Relaxed structures from a DFT study of Au at the coincidence interface of Mo(110) with Ru(0001)

They can include metastable forms and reference structures, such as a clean host or a free molecule. Learned potentials proposed many of the starting structures, and made any amorphous part.

A slab (AuMo90Ru64), relaxed in r2SCAN with the first 31 atoms held:
155
Lattice="-5.4571 -7.7175 0 11.8238 -2.5725 0 0 0 32.57" pbc="T T F"
Ru -0.761 -8.306 12.695
Ru -5.352 -7.652 12.705
Ru 6.519 -7.525 12.748
Ru 1.785 -7.045 12.729
Ru 4.373 -6.079 12.733
Ru -0.421 -5.485 12.729
Ru 6.843 -4.699 12.705
Ru 9.372 -3.754 12.748
Ru 4.515 -3.25 12.744
Ru -0.373 -2.723 12.733
Ru 2.247 -1.647 12.744
Ru 4.053 -8.742 12.829
Ru -2.884 -6.584 12.793
Ru 9.047 -6.485 12.829
Ru 7.027 -2.016 12.793
Ru 2.083 -4.283 12.865
Mo -3.232 -7.916 15
Mo 2.268 -7.928 15.035
Mo 4.991 -7.882 15.046
Mo 7.729 -7.918 15.009
Mo -0.414 -7.815 15.035
Mo 1.317 -5.367 15.029
Mo 6.769 -5.432 15.014
Mo -1.415 -5.324 15.035
Mo 4.04 -5.251 15.029
Mo 9.545 -5.314 15.046
Mo 0.519 -2.761 15.029
Mo 5.887 -2.788 15
Mo 11.263 -2.821 15.014
Mo 3.182 -2.73 15.032
Mo 8.598 -2.745 15.009
Au 5.418 -1.969 4.322
Ru 5.667 -8.873 6.507
Ru 0.889 -8.378 6.507
Ru -3.893 -7.889 6.503
Ru 8.155 -7.743 6.501
Ru 3.395 -7.262 6.508
Ru -1.381 -6.777 6.509
Ru 5.89 -6.141 6.515
Ru 1.118 -5.643 6.505
Ru 8.404 -5.013 6.51
Ru 3.623 -4.539 6.5
Ru -1.161 -4.046 6.507
Ru 10.895 -3.883 6.516
Ru 6.127 -3.414 6.498
Ru 1.326 -2.929 6.499
Ru 8.632 -2.282 6.502
Ru 3.829 -1.8 6.501
Ru 4.07 -8.708 8.542
Ru -0.708 -8.224 8.521
Ru 6.579 -7.568 8.535
Ru 1.81 -7.074 8.525
Ru -2.963 -6.594 8.529
Ru 9.074 -6.458 8.542
Ru 4.302 -5.976 8.526
Ru -0.461 -5.482 8.522
Ru 6.823 -4.841 8.521
Ru 2.038 -4.351 8.526
Ru 9.314 -3.71 8.534
Ru 4.529 -3.251 8.524
Ru -0.247 -2.758 8.527
Ru 7.049 -2.099 8.533
Ru 2.229 -1.629 8.522
Ru -0.001 -0.005 8.518
Ru 5.651 -8.853 10.638
Ru 0.879 -8.366 10.628
Ru -3.838 -7.892 10.607
Ru 8.149 -7.749 10.63
Ru 3.374 -7.275 10.643
Ru -1.365 -6.78 10.631
Ru 5.909 -6.098 10.634
Ru 1.139 -5.616 10.608
Ru 8.412 -5.013 10.639
Ru 3.625 -4.551 10.636
Ru -1.167 -4.064 10.643
Ru 6.112 -3.358 10.598
Ru 1.319 -2.922 10.64
Ru 8.62 -2.291 10.626
Ru 3.817 -1.829 10.592
Ru -0.904 -1.281 10.633
Mo 6.792 -9.203 17.245
Mo -2.302 -6.62 17.243
Mo 7.7 -4.057 17.245
Mo 4.983 -4.046 17.247
Mo 1.341 -1.47 17.248
Mo 4.075 -1.466 17.246
Mo 6.799 -1.479 17.243
Mo 4.066 -9.2 17.253
Mo 0.434 -6.617 17.275
Mo 3.156 -6.614 17.258
Mo 5.886 -6.627 17.256
Mo 8.61 -6.625 17.254
Mo 10.431 -4.052 17.256
Mo -0.472 -4.048 17.258
Mo 2.252 -4.043 17.262
Mo -3.209 -7.908 19.474
Mo -0.478 -7.905 19.468
Mo 2.252 -7.911 19.474
Mo 4.977 -7.908 19.474
Mo 7.706 -7.912 19.471
Mo -1.394 -5.333 19.473
Mo 1.339 -5.336 19.479
Mo 4.069 -5.332 19.471
Mo 6.794 -5.34 19.468
Mo 9.525 -5.335 19.474
Mo 0.432 -2.761 19.472
Mo 3.162 -2.759 19.472
Mo 5.887 -2.763 19.474
Mo 8.612 -2.765 19.47
Mo 11.341 -2.766 19.468
Mo 1.337 -9.195 21.7
Mo 4.069 -9.195 21.702
Mo 6.796 -9.194 21.703
Mo -2.298 -6.624 21.7
Mo 0.43 -6.622 21.702
Mo 3.159 -6.622 21.706
Mo 5.886 -6.622 21.701
Mo 8.614 -6.621 21.703
Mo 10.435 -4.05 21.701
Mo -0.48 -4.049 21.705
Mo 2.249 -4.049 21.703
Mo 4.98 -4.05 21.701
Mo 7.707 -4.049 21.703
Mo 1.338 -1.474 21.701
Mo 4.068 -1.477 21.706
Mo -3.208 -7.907 23.945
Mo -0.48 -7.909 23.945
Mo 2.249 -7.908 23.945
Mo 4.977 -7.91 23.946
Mo 7.706 -7.908 23.944
Mo -1.389 -5.336 23.945
Mo 1.34 -5.334 23.946
Mo 4.068 -5.336 23.946
Mo 6.797 -5.335 23.946
Mo 9.524 -5.336 23.945
Mo 0.43 -2.763 23.946
Mo 3.158 -2.763 23.943
Mo 5.888 -2.763 23.946
Mo 8.615 -2.763 23.944
Mo 11.344 -2.762 23.946
Mo 1.34 -9.194 26.067
Mo 4.069 -9.194 26.069
Mo 6.795 -9.194 26.068
Mo -2.299 -6.622 26.067
Mo 0.43 -6.622 26.069
Mo 3.158 -6.622 26.066
Mo 5.888 -6.622 26.068
Mo 8.616 -6.621 26.069
Mo 2.247 -4.051 26.07
Mo 7.707 -4.05 26.068
Mo -0.479 -4.049 26.067
Mo 4.976 -4.049 26.067
Mo 10.433 -4.048 26.068
Mo 1.341 -1.478 26.067
Mo 4.068 -1.476 26.067
